HSE06 on r2SCAN geometries run on MgZnO₂:W (space group Pmc2₁) with W substituting 6.25% of Mg, [W_Mg] = 1.3×10²¹ cm⁻³, ordered alloy, periodic neutral dopants, undoped r2SCAN lattice, site symmetry m, no SOC (remark: not checked against measurements; another form is close in energy, and other methods may prefer it) finished: mean energy of the majority-spin W d level in the conduction band (above the valence band edge) = 6.02 eV, bottom of the majority-spin W d level in the conduction band (above the valence band edge) = 5.85 eV, top of the majority-spin W d level in the conduction band (above the valence band edge) = 6.22 eV, filling of the majority-spin W d level in the conduction band = 0.0 %, share on W of the majority-spin W d level in the conduction band = 58 %